Relaxed structures from a DFT study of the aqueous cleavage of the Y-O bond of Y(OH)2(H2O)-OSi(OH)3 (a cluster model of a silicate of Y) by acid hydrolysis with H3O⁺; 3 further explicit waters, hydrolysis

They can include metastable forms and fragments. Learned potentials proposed many of the starting structures.

The products' complex (16 H, 11 O, 1 Si and 1 Y atoms, charge +1, singlet), relaxed in B3LYP-D4 in a continuum of water:
29
pbc="F F F"
O -1.234 0.007 -2.8
Si -2.173 -1.058 -2.012
O -1.256 -2.346 -1.481
O -3.284 -1.532 -3.124
O -2.913 -0.484 -0.691
Y 0.679 0.664 0.696
O -0.531 2.601 -0.142
O 1.474 2.559 1.94
O 0.692 -1.749 0.43
O -1.4 0.168 1.266
O 0.898 0.628 -1.506
O 1.275 -0.18 2.922
O 3.078 0.249 0.56
H -0.37 0.277 -2.311
H -0.771 -2.845 -2.157
H 1.543 3.419 1.495
H -1.286 2.897 0.392
H 2.275 2.472 2.48
H 1.528 -2.119 0.106
H 0.009 -2.029 -0.226
H -2.321 -0.216 0.113
H -0.887 2.454 -1.033
H -1.5 -0.536 1.922
H -4 -2.116 -2.833
H 1.585 0.041 -1.852
H 1.083 -1.121 3.062
H 0.878 0.279 3.679
H 3.412 -0.224 -0.218
H 3.517 -0.159 1.323

The reactants' complex (16 H, 11 O, 1 Si and 1 Y atoms, charge +1, singlet), relaxed in B3LYP-D4 in a continuum of water:
29
pbc="F F F"
O -2.245 -0.592 -2.474
Si -1.753 -1.573 -1.249
O -0.475 -2.528 -1.731
O -2.985 -2.646 -0.997
O -1.25 -0.782 0.034
Y 0.475 0.347 0.77
O 1.213 1.237 -1.105
O 0.623 1.883 2.644
O 1.525 -1.673 -0.097
O -1.171 2.129 0.46
O -1.028 1.825 -2.258
O 2.773 0.339 1.61
O 0.172 -1.119 2.7
H -1.829 0.307 -2.49
H -0.529 -3.031 -2.556
H 1.137 1.608 3.419
H 1.897 0.796 -1.626
H -0.198 2.261 2.997
H 2.397 -1.582 -0.51
H 0.945 -2.096 -0.775
H -0.906 3.018 0.742
H -0.08 1.62 -1.949
H -1.324 2.196 -0.514
H -3.876 -2.283 -0.889
H -0.966 2.502 -2.947
H 3.191 1.206 1.74
H 3.432 -0.196 1.139
H 0.848 -1.119 3.396
H -0.011 -2.054 2.516
